When hexagonal La3Ni2PtSn3 (P-62m) is calculated with r²SCAN, the interband part of Im ε(ω) at a photon energy of 0.5 eV is 15, the interband part of Im ε(ω) at a photon energy of 0.75 eV is 16, the interband part of Im ε(ω) at a photon energy of 1 eV is 25, the interband part of Im ε(ω) at a photon energy of 1.25 eV is 29, the interband part of Im ε(ω) at a photon energy of 1.5 eV is 30 and the interband part of Im ε(ω) at a photon energy of 2 eV is 24.
When orthorhombic Ag2GeTe3 (Imm2) is calculated with r2SCAN+rVV10, the interband part of Im ε(ω) at a photon energy of 3 eV is 7.6 and the interband part of Im ε(ω) at a photon energy of 5 eV is 9.3.
We ran r²SCAN on MnNi2Zn (Fm-3m) and found that its interband part of Im ε(ω) at a photon energy of 3 eV is 10 and its interband part of Im ε(ω) at a photon energy of 5 eV is 5.9.
When tetragonal Co2HfNi (P4/mmm) is calculated with r²SCAN, the interband part of Im ε(ω) at a photon energy of 0.5 eV is 20, the interband part of Im ε(ω) at a photon energy of 0.75 eV is 17, the interband part of Im ε(ω) at a photon energy of 1 eV is 19, the interband part of Im ε(ω) at a photon energy of 1.25 eV is 21, the interband part of Im ε(ω) at a photon energy of 1.5 eV is 19 and the interband part of Im ε(ω) at a photon energy of 2 eV is 34.
We ran r²SCAN on Pt5Ge (C2/m) and found that its interband part of Im ε(ω) at a photon energy of 3 eV is 14 and its interband part of Im ε(ω) at a photon energy of 5 eV is 7.7.
When monoclinic Ir2Sb4Sr3 (C2/m) is calculated with r2SCAN+rVV10, the interband part of Im ε(ω) at a photon energy of 3 eV is 9.5 and the interband part of Im ε(ω) at a photon energy of 5 eV is 7.0.
When ScTaN2 (P63/mmc) is calculated with r²SCAN, the interband part of Im ε(ω) at a photon energy of 3 eV is 15 and the interband part of Im ε(ω) at a photon energy of 5 eV is 6.3.
When orthorhombic Au3Li3Zn2 (Immm) is calculated with r²SCAN, the interband part of Im ε(ω) at a photon energy of 0.5 eV is 57, the interband part of Im ε(ω) at a photon energy of 0.75 eV is 68, the interband part of Im ε(ω) at a photon energy of 1 eV is 53, the interband part of Im ε(ω) at a photon energy of 1.25 eV is 31, the interband part of Im ε(ω) at a photon energy of 1.5 eV is 19 and the interband part of Im ε(ω) at a photon energy of 2 eV is 12.
When tetragonal Ga4PtSc5 (P4/mmm) is calculated with r²SCAN, the interband part of Im ε(ω) at a photon energy of 3 eV is 14 and the interband part of Im ε(ω) at a photon energy of 5 eV is 10.
When orthorhombic Ho2Te5 (Cmcm) is calculated with r2SCAN+rVV10, the interband part of Im ε(ω) at a photon energy of 3 eV is 8.2 and the interband part of Im ε(ω) at a photon energy of 5 eV is 11.
We ran r²SCAN on tetragonal AlCa4Mg3 (P4/mmm) and found that its interband part of Im ε(ω) at a photon energy of 0.5 eV is 59, its interband part of Im ε(ω) at a photon energy of 0.75 eV is 18, its interband part of Im ε(ω) at a photon energy of 1 eV is 9.3, its interband part of Im ε(ω) at a photon energy of 1.25 eV is 9.4, its interband part of Im ε(ω) at a photon energy of 1.5 eV is 12 and its interband part of Im ε(ω) at a photon energy of 2 eV is 10.
We ran r²SCAN on orthorhombic Cu3STe2 (Cmcm) and found that its interband part of Im ε(ω) at a photon energy of 3 eV is 4.5 and its interband part of Im ε(ω) at a photon energy of 5 eV is 9.1.
When hexagonal Fe6GeZn (P-6m2) is calculated with r²SCAN, the interband part of Im ε(ω) at a photon energy of 0.5 eV is 75, the interband part of Im ε(ω) at a photon energy of 0.75 eV is 48, the interband part of Im ε(ω) at a photon energy of 1 eV is 34, the interband part of Im ε(ω) at a photon energy of 1.25 eV is 27, the interband part of Im ε(ω) at a photon energy of 1.5 eV is 27 and the interband part of Im ε(ω) at a photon energy of 2 eV is 22.
We ran r²SCAN on cubic Pt2Pu (Fd-3m) and found that its interband part of Im ε(ω) at a photon energy of 3 eV is 17 and its interband part of Im ε(ω) at a photon energy of 5 eV is 7.9.
We ran r²SCAN on tetragonal NbPt4Zn3 (P4/mmm) and found that its interband part of Im ε(ω) at a photon energy of 0.5 eV is 51, its interband part of Im ε(ω) at a photon energy of 0.75 eV is 43, its interband part of Im ε(ω) at a photon energy of 1 eV is 32, its interband part of Im ε(ω) at a photon energy of 1.25 eV is 37, its interband part of Im ε(ω) at a photon energy of 1.5 eV is 28 and its interband part of Im ε(ω) at a photon energy of 2 eV is 21.
We ran r²SCAN on tetragonal HfRu3Sc2 (P4/mmm) and found that its interband part of Im ε(ω) at a photon energy of 0.5 eV is 32, its interband part of Im ε(ω) at a photon energy of 0.75 eV is 11, its interband part of Im ε(ω) at a photon energy of 1 eV is 3.9, its interband part of Im ε(ω) at a photon energy of 1.25 eV is 2.9, its interband part of Im ε(ω) at a photon energy of 1.5 eV is 9.1 and its interband part of Im ε(ω) at a photon energy of 2 eV is 15.
We ran r²SCAN on trigonal C2Mn2Zr (P-3m1) and found that its interband part of Im ε(ω) at a photon energy of 3 eV is 11 and its interband part of Im ε(ω) at a photon energy of 5 eV is 15.
When tetragonal SSiZr (P4/nmm) is calculated with r²SCAN, the interband part of Im ε(ω) at a photon energy of 0.5 eV is 38, the interband part of Im ε(ω) at a photon energy of 0.75 eV is 8.5, the interband part of Im ε(ω) at a photon energy of 1 eV is 6.4, the interband part of Im ε(ω) at a photon energy of 1.25 eV is 8.1, the interband part of Im ε(ω) at a photon energy of 1.5 eV is 14 and the interband part of Im ε(ω) at a photon energy of 2 eV is 14.
We ran r²SCAN on KAgPb2 (Cmcm) and found that its interband part of Im ε(ω) at a photon energy of 3 eV is 14 and its interband part of Im ε(ω) at a photon energy of 5 eV is 3.4.
We ran r²SCAN on tetragonal CuPd2Zn (P4/mmm) and found that its interband part of Im ε(ω) at a photon energy of 3 eV is 9.9 and its interband part of Im ε(ω) at a photon energy of 5 eV is 5.5.
We ran r²SCAN on SrGe2 (P-3m1) and found that its interband part of Im ε(ω) at a photon energy of 3 eV is 20 and its interband part of Im ε(ω) at a photon energy of 5 eV is 8.4.
We ran r²SCAN on cubic Al12AuSc4 (Im-3m) and found that its interband part of Im ε(ω) at a photon energy of 3 eV is 17 and its interband part of Im ε(ω) at a photon energy of 5 eV is 10.
We ran r²SCAN on hexagonal Ga3Ge2IrMg3 (P-62m) and found that its interband part of Im ε(ω) at a photon energy of 3 eV is 22 and its interband part of Im ε(ω) at a photon energy of 5 eV is 7.7.
When trigonal LaPdRhSn (P-3m1) is calculated with r²SCAN, the interband part of Im ε(ω) at a photon energy of 0.5 eV is 63, the interband part of Im ε(ω) at a photon energy of 0.75 eV is 22, the interband part of Im ε(ω) at a photon energy of 1 eV is 14, the interband part of Im ε(ω) at a photon energy of 1.25 eV is 17, the interband part of Im ε(ω) at a photon energy of 1.5 eV is 14 and the interband part of Im ε(ω) at a photon energy of 2 eV is 11.